{"compound": "sapphire (aluminum oxide)", "system": "Fe incorporated on the Al sublattice, charge +1, 2 unpaired electrons", "method": "r2SCAN", "Fe self-force constant along the softest principal axis [eV/Å²]": 31.1, "on-site force constant of Fe along the intermediate principal axis [eV/Å²]": 32.3, "on-site force constant of Fe along the stiffest direction [eV/Å²]": 35.3}
{"compound": "wurtzite gallium nitride", "system": "Fe at an interstitial site, charge +1, 3 unpaired electrons", "method": "r2SCAN", "Fe self-force constant along the softest principal axis [eV/Å²]": 10.3, "on-site force constant of Fe along the intermediate principal axis [eV/Å²]": 13.9, "on-site force constant of Fe along the stiffest direction [eV/Å²]": 13.9}